DFT results

formula; symmetry; functional; result; measured
monoclinic TlScSiS4; P21/m; r2SCAN shifted to the HSE06 gap; "refractive index extrapolated to infinite wavelength 2.43; ion-clamped dielectric constant 5.88; refractive index n (λ = 589 nm) 2.57; optical anisotropy Δn in the long-wavelength limit 0.089; birefringence Δn at 589 nm 0.091; V-number 13"; -
monoclinic HfV2O6; Cm; r2SCAN+U shifted to the HSE06 gap; "refractive index extrapolated to infinite wavelength 2.23; ion-clamped dielectric constant 4.98; refractive index n (λ = 589 nm) 2.31; optical anisotropy Δn in the long-wavelength limit 0.151; birefringence Δn at 589 nm 0.181; V-number 18"; -
monoclinic RbLiOs2O8; C2/m; r2SCAN shifted to the HSE06 gap; "refractive index extrapolated to infinite wavelength 1.93; ion-clamped dielectric constant 3.71; refractive index n (λ = 589 nm) 2.00; optical anisotropy Δn in the long-wavelength limit 0.138; birefringence Δn at 589 nm 0.169; photon energy at which the direct absorption coefficient reaches 1 μm⁻¹ 1.89 eV"; -
tetragonal BaSr3S4; P4/mmm; r2SCAN+rVV10 shifted to the HSE06 gap; "refractive index extrapolated to infinite wavelength 2.08; ion-clamped dielectric constant 4.34; refractive index n (λ = 589 nm) 2.17; optical anisotropy Δn in the long-wavelength limit 0.001; birefringence Δn at 589 nm 0.001; V-number 17"; -
orthorhombic Ag8TiSe6; Pmn21; r2SCAN shifted to the HSE06 gap; "refractive index extrapolated to infinite wavelength 3.08; ion-clamped dielectric constant 9.51; refractive index n (λ = 589 nm) 4.10; optical anisotropy Δn in the long-wavelength limit 0.036; birefringence Δn at 589 nm 0.243; photon energy at which the direct absorption coefficient reaches 1 μm⁻¹ 1.46 eV"; -
tetragonal indium(III) phosphate; I-4; r2SCAN shifted to the HSE06 gap; "refractive index extrapolated to infinite wavelength 1.54; ion-clamped dielectric constant 2.38; refractive index n (λ = 589 nm) 1.56; optical anisotropy Δn in the long-wavelength limit 0.019; birefringence Δn at 589 nm 0.020; V-number 53"; InPO4 (orthorhombic, Cmcm): refractive index = 1.623 (greatest principal value)
monoclinic Rb3Nd2AcS6; C2/m; r2SCAN+rVV10 shifted to the HSE06 gap; "refractive index extrapolated to infinite wavelength 2.12; ion-clamped dielectric constant 4.51; refractive index n (λ = 589 nm) 2.22; optical anisotropy Δn in the long-wavelength limit 0.096; birefringence Δn at 589 nm 0.120; V-number 15"; -
trigonal Sr3Se2S; P-3m1; r2SCAN+rVV10 shifted to the HSE06 gap; "refractive index extrapolated to infinite wavelength 2.14; ion-clamped dielectric constant 4.58; refractive index n (λ = 589 nm) 2.23; optical anisotropy Δn in the long-wavelength limit 0.002; birefringence Δn at 589 nm 0.001; V-number 16"; -
monoclinic NaAg2CeCl8; P2/m; r2SCAN+rVV10 shifted to the HSE06 gap; "refractive index extrapolated to infinite wavelength 3.18; ion-clamped dielectric constant 10.1; refractive index n (λ = 589 nm) 2.01; optical anisotropy Δn in the long-wavelength limit 2.291; birefringence Δn at 589 nm 0.027; photon energy at which the direct absorption coefficient reaches 1 μm⁻¹ 0.47 eV"; -
CaHfBr6; P-31m; r2SCAN+rVV10 shifted to the HSE06 gap; "refractive index extrapolated to infinite wavelength 1.89; ion-clamped dielectric constant 3.56; refractive index n (λ = 589 nm) 1.94; optical anisotropy Δn in the long-wavelength limit 0.058; birefringence Δn at 589 nm 0.064; V-number 21"; -
cubic Na2NiH6; Fm-3m; r2SCAN shifted to the HSE06 gap; "refractive index extrapolated to infinite wavelength 1.81; ion-clamped dielectric constant 3.27; refractive index n (λ = 589 nm) 1.86; V-number 23; photon energy at which the direct absorption coefficient reaches 1 μm⁻¹ 5.20 eV; calculated E_onset − Eg 1.09 eV"; -
rhombohedral Tl2BaS2; R-3m; r2SCAN+rVV10 shifted to the HSE06 gap; "refractive index extrapolated to infinite wavelength 2.67; ion-clamped dielectric constant 7.12; refractive index n (λ = 589 nm) 2.96; optical anisotropy Δn in the long-wavelength limit 0.024; birefringence Δn at 589 nm 0.090; photon energy at which the direct absorption coefficient reaches 1 μm⁻¹ 2.65 eV"; -
triclinic Li8Mn2Fe2O11; P1; r2SCAN+U shifted to the HSE06 gap; "refractive index extrapolated to infinite wavelength 2.07; ion-clamped dielectric constant 4.30; refractive index n (λ = 589 nm) 2.19; optical anisotropy Δn in the long-wavelength limit 0.128; birefringence Δn at 589 nm 0.185; photon energy at which the direct absorption coefficient reaches 1 μm⁻¹ 2.59 eV"; -
Pa2PoO7; R-3m; r2SCAN shifted to the HSE06 gap + spin-orbit coupling; "refractive index extrapolated to infinite wavelength 2.40; ion-clamped dielectric constant 5.74; refractive index n (λ = 589 nm) 2.49; optical anisotropy Δn in the long-wavelength limit 0.051; birefringence Δn at 589 nm 0.061; V-number 19"; -
monoclinic ZnMnF5; P21/c; r2SCAN+U shifted to the HSE06 gap; "refractive index extrapolated to infinite wavelength 1.56; ion-clamped dielectric constant 2.44; refractive index n (λ = 589 nm) 1.58; optical anisotropy Δn in the long-wavelength limit 0.113; birefringence Δn at 589 nm 0.126; V-number 38"; -
cubic NaLi3Pa4O12; Im-3; r2SCAN shifted to the HSE06 gap + spin-orbit coupling; "refractive index extrapolated to infinite wavelength 1.97; ion-clamped dielectric constant 3.86; refractive index n (λ = 589 nm) 2.00; V-number 37; photon energy at which the direct absorption coefficient reaches 1 μm⁻¹ 4.92 eV; calculated E_onset − Eg 0.41 eV"; -